compound  case  method  remark  result
bare TiN(100)  reaction iPrOH → C3H7O* + H* (by C-H scission, on the surface's metal atoms; iPrOH = isopropanol), 1.16 nm² cell  optB88-vdW//r2SCAN+rVV10  r2SCAN+rVV10 missed its lab check on barriers; its electronic state is in doubt  surface reaction barrier starting from the adsorbed state 1.82 eV
Fe_Se in free-standing monolayer 2H-MoSe₂  -  r2SCAN+rVV10  not checked against measurements  formation energy when neutral (from bcc Fe and solid Se) 3.84 eV
fluorosilicate glass (SiOF) with 7% F (modelled as Si36F8O68)  reaction Si-O + H2O → Si-OH + H-O of one molecule with one Si-O bond, at one 1.63 Å bond picked as typical, with the attacked Si bonded to 4 O, and the leaving O to 2 Si at an angle of 130° to the bond  PBE0-D3(BJ) on r2SCAN+rVV10 geometries  the glass is a bond-switching model  calculated Eg (Γ point, unreacted cell without the molecule) 8.47 eV; calculated cell bandgap at the Γ point with the molecule adjacent, prior to reaction 8.20 eV; calculated gamma-point energy gap of the simulation cell at the TS geometry 8.37 eV; calculated HOMO–LUMO gap of the product cell at Γ 8.09 eV
gaseous TiClI  name: chloroiodotitanium  CCSD(T)//ωB97X-D3(BJ)  not checked against measurements; a ground state's spin is unsure  adiabatic electron affinity (AEA) 1.34 eV